Task: estimate the DFT-PBEsol result for the (11-20) As1 Ga1 In1 Sb1 surface [P3m1] (8.7 Å slab).
Answer: ionization potential 4.85 eV

Q: What does DFT-PBE give for the (100) surface of GaAlN2 [Pmn21] (7.9 Å film)?
A: The ionization potential is 5.71 eV.

Task: estimate the rVV10 result for an isolated sheet of Mo1 Se1 Te1 [R3m] (3-layer stack) (remark: doubtful).
Answer: ionization potential 5.56 eV

Task: estimate the rev-vdW-DF2 result for a (100) slab of scandium(III) oxide (Sc<sub>2</sub>O<sub>3</sub>) [C2/m] (22.5 Å slab).
Answer: ionization potential 6.77 eV

Task: estimate the DFT (LDA) result for an isolated sheet of Al1 B1 N2.
Answer: ionization potential 5.49 eV

Q: What does HSE06@PBE give for the (100) Ga1 In1 Se1 Te1 surface [C2] (4.2 Å slab)?
A: The ionization potential is 5.69 eV.

Measurements on SnS2 (P-3m1) find an ionisation energy of 6.44 eV (single crystal, 300 K, slight surface contamination, possible band bending, XPS).
Task: estimate the PBEsol+D3 result for an isolated sheet of 1T-stannic sulfide (1L nanosheet).
Answer: ionization potential 6.69 eV

In the lab, SnO2 (P42/mnm) shows an ionisation energy of 7.9 eV.
Q: What does revPBE+D3(BJ) give for the (001) rutile tin(IV) oxide surface [P4<sub>2</sub>/mnm] (6.5 Å slab)?
A: The ionization potential is 6.93 eV.

Q: What does PBE+D3(BJ) give for a (11-20) slab of GaAlO<sub>3</sub> (gallium aluminum oxide) [R-3] (9.9 Å slab)?
A: The ionization potential is 7.17 eV.

Q: What does DFT (LDA) give for a (100) slab of TaIrSi<sub>2</sub> (tantalum iridium silicide) [Pmn2<sub>1</sub>] (4.1 Å slab)?
A: The ionization potential is 5.03 eV.

Task: estimate the DFT-PBE result for the (001) surface of α-Sn [Fd-3m] (10.0 Å film, hydrogen-capped).
Answer: ionization potential 4.84 eV

Q: What does r²SCAN+rVV10 give for an isolated sheet of 2H-lead diiodide (2-layer stack)?
A: The ionization potential is 6.60 eV.

Q: What does RPBE give for the (11-20) C2 Si1 Ti1 surface [P6<sub>3</sub>mc] (8.0 Å slab)?
A: The ionization potential is 3.90 eV.

Task: estimate the LAK result for an isolated sheet of rhombohedral chromic chloride (1L nanosheet).
Answer: ionization potential 7.67 eV

Q: What does HSE06@PBE give for a (010) slab of MgZn<sub>2</sub>O<sub>3</sub> (magnesium zinc oxide) [Imm2] (19.4 Å slab)?
A: The ionization potential is 7.67 eV.

Task: estimate the DFT-PBE result for the (10-10) hexagonal-diamond germanium surface [P6<sub>3</sub>/mmc] (d<sub>slab</sub> = 6.9 Å, hydrogen termination).
Answer: ionization potential 4.45 eV

Q: What does HSE06@PBE give for the (001) surface of rutile HfO2 [P42/mnm] (6.4 Å film)?
A: The ionization potential is 7.71 eV.

Q: What does LAK give for a (11-20) slab of CaMgTe<sub>2</sub> (calcium magnesium telluride) [P3m1] (9.5 Å slab)?
A: The ionization potential is 5.69 eV.

Q: What does RPBE give for the (001) beta-disilver telluride surface [P2<sub>1</sub>/c] (15.5 Å slab)?
A: The ionization potential is 3.92 eV.

Q: What does PBE+D3(BJ) give for an isolated sheet of Bi1 Sb3 Se4 Te2 [Pm] (2-layer stack)?
A: The ionization potential is 5.20 eV.

Q: What does DFT-PBEsol give for the (100) surface of tetragonal SrHfO3 [I4/mcm] (8.6 Å film)?
A: The ionization potential is 5.98 eV.

Task: estimate the DFT-PBE result for an isolated sheet of ordered W<sub>0.5</sub>Mo<sub>0.5</sub>S<sub>2</sub> [Pmma] (2-layer stack).
Answer: ionization potential 5.37 eV

Q: What does DFT-PBEsol give for the (11-20) surface of SnGe2SeTe2 [P3m1] (8.4 Å film)?
A: The ionization potential is 4.62 eV.

Task: estimate the DFT-PBE result for a (11-20) slab of MgSnAs<sub>2</sub> (magnesium tin arsenide) [R3m] (8.6 Å slab).
Answer: ionization potential 5.08 eV

Q: What does DFT-PBEsol give for the (10-10) surface of InGaAl2O6 [P-3m1] (5.5 Å film)?
A: The ionization potential is 6.34 eV.

Q: What does DFT (LDA) give for the (010) Bi2 Na2 S3 Te1 surface [Cm] (6.3 Å slab)?
A: The ionization potential is 4.76 eV.

Task: estimate the HSE06@PBE result for the (001) ordered Ge<sub>0.5</sub>Si<sub>0.5</sub>O<sub>2</sub> surface [P2<sub>1</sub>] (14.0 Å slab).
Answer: ionization potential 9.48 eV

Task: estimate the DFT-r2SCAN result for the (010) Cd3 S2 Se1 surface [Imm2] (18.8 Å slab).
Answer: ionization potential 6.03 eV

Task: estimate the DFT (LDA) result for the (10-10) surface of 4H-SiC [P63mc] (10.7 Å film, hydrogen-capped).
Answer: ionization potential 5.16 eV

Task: estimate the HSE06@PBE result for the (100) polar orthorhombic zirconium oxide surface (8.0 Å slab).
Answer: ionization potential 8.37 eV

Q: What does revPBE+D3(BJ) give for the (110) cubic indium mononitride surface (7.1 Å slab)?
A: The ionization potential is 5.15 eV.

Task: estimate the DFT (LDA) result for the (010) surface of Ga3Al3As3Bi2Sb [Cm] (19.2 Å film).
Answer: ionization potential 4.48 eV